formula; symmetry; case; method; result; experiment
CdHgSTe; P3m1; +1% uniaxial strain parallel to [0001]; Stillinger-Weber (force field); lowest zone-centre optic mode frequency (negative when imaginary) 55.66 cm⁻¹; -
δ′-niobium(III) nitride; P63/mmc; ε_biax = +1% in the (0001) plane, all other strains zero; GGA-PBE; lowest zone-centre optic mode frequency (negative when imaginary) 158.8 cm⁻¹; -
Al5Sb4Bi; I-4m2; -; GGA-PBE; lowest zone-centre optic mode frequency (negative when imaginary) 41.72 cm⁻¹; -
mercury zinc oxide (HgZn2O3); P3m1; -; MACE-MPA-0 (machine-learned potential); lowest zone-centre optic mode frequency (negative when imaginary) 24.94 cm⁻¹; -
MgZnO2; P-6m2; +1.6% uniaxial strain along [0001], other dimensions held; GGA-PBEsol; "lowest zone-centre optic mode frequency (negative when imaginary) 175.4 cm⁻¹; direction-averaged optical dielectric constant 3.958; long-wavelength refractive index n_∞ averaged over polarisation directions 1.990"; -
Cu4GaAsO8; I-4m2; -; PET-OMat-S (machine-learned potential); lowest zone-centre optic mode frequency (negative when imaginary) 99.86 cm⁻¹; -
3C-SiC; F-43m; +2% biaxial strain in the (111) plane; GGA-PBE; "lowest zone-centre optic mode frequency (negative when imaginary) 735.2 cm⁻¹; direction-averaged optical dielectric constant 7.099; long-wavelength refractive index n_∞ averaged over polarisation directions 2.664; optical anisotropy Δn (n_e − n_o) -0.040"; "unstrained SiC (3C, F-43m): electronic permittivity 6.5, refractive index 2.55; unstrained SiC (phase not stated): size of the birefringence 0.043 (single crystal, at 589 nm)"
calcium zirconium trioxide; Cm; -; rigid-ion Morse (force field); lowest zone-centre optic mode frequency (negative when imaginary) 52.39 cm⁻¹; -
ordered Mo0.5W0.5S2; P-6m2; ε_biax = +2% in the (0001) plane, all other strains zero; DFT-LDA; lowest zone-centre optic mode frequency (negative when imaginary) 29.11 cm⁻¹; -
ordered In0.5Al0.5Sb; P3m1; +1.5% uniaxial strain parallel to [11-20]; r2SCAN meta-GGA; lowest zone-centre optic mode frequency (negative when imaginary) 39.65 cm⁻¹; -
bismuth gallium nitride (BiGaN2); R-3m; -; PET-MAD-S 1.6 (machine-learned potential); lowest zone-centre optic mode frequency (negative when imaginary) -150.5 cm⁻¹; -
indium gallium aluminum nitride (In2Ga2AlN5); R3m; -; PET-OMat-S (machine-learned potential); lowest zone-centre optic mode frequency (negative when imaginary) 62.04 cm⁻¹; -
Ga2SbBr; R-3m; -; PET-MAD-S 1.6 (machine-learned potential); lowest zone-centre optic mode frequency (negative when imaginary) -80.55 cm⁻¹; -
cadmium dichloride; R-3m; biaxial ε_∥ = +0.75%, (0001) plane; r2SCAN+D3(BJ); lowest zone-centre optic mode frequency (negative when imaginary) 137.2 cm⁻¹; -
Ga3PAs2; Imm2; -2.25% uniaxial strain along [001]; GFN1-xTB (tight binding); lowest zone-centre optic mode frequency (negative when imaginary) 64.75 cm⁻¹; -
TiGeO4; F-43m; external pressure of 1.5 GPa; rigid-ion Morse (force field); lowest zone-centre optic mode frequency (negative when imaginary) 54.49 cm⁻¹; -